[r²SCAN] Pd (Fm-3m, no. 225), one iodine atom captured by a single vacancy, I coordinated by 12 Pd (remark: run without spin, though r2SCAN would give the crystal moments): minimum I-Pd distance = 2.82 Å, d(I–V_Pd) with the vacancy at the nearest ideal Pd site = 0.00 Å